DFT results

According to r²SCAN, SrPb5Si2Cl4 (space group C2/m) (remark: doubtful: the cell and its end members may not have kept one structure) has an enthalpy of mixing ΔH_mix from the Immm end members Sr3SiCl2 and Pb3SiCl2 of -83.04 meV per atom. At the r²SCAN level, Sr2PbSiCl2 (space group C2/c) (remark: doubtful: the cell and its end members may not have kept one structure) shows an enthalpy of mixing ΔH_mix from the Immm end members Sr3SiCl2 and Pb3SiCl2 of -181.7 meV per atom.